{"compound": "(010)-oriented MoTi4 surface", "space_group": "P2_1/m, #11", "system": "film thickness 4.4 Å", "method": "PBEsol", "D(E) averaged from about 0.2 eV below to about 0.2 eV above E_F [states/eV per atom]": 1.399}